Computed values

a free-standing (110) film of 6 cation layers cut from rutile (P42/mnm) GeO2, 2×1 cell, bare, doped with 1 Si for Ge per 36 Å² cell, dopants in the outermost cation layer / r2SCAN+rVV10 (remark: not checked against measurements) / solution energy (taking up α-cristobalite and giving off rutile GeO2): 0.655 eV per Si / E$_{vac}$ offset change vs. undoped film (dopant-side face − far face): 0.12 eV
freestanding (001)-oriented antipolar Pbca HfO$_{2}$ thin film with a thickness of 6 cation layers, indexed on a 10.0 × 5.2 × 5.0 Å cell, clean surfaces, 1 Si substituting for Hf per 52 Å² cell, dopants in the subsurface cation layer / LDA on r2SCAN+rVV10 geometries (remark: not checked against measurements; includes a lasting rearrangement of the host) / energy to dissolve Si, consuming low cristobalite and producing monoclinic HfO$_{2}$: 0.202 eV per Si / E$_{vac}$ offset change vs. undoped film (dopant-side face − far face): -0.29 eV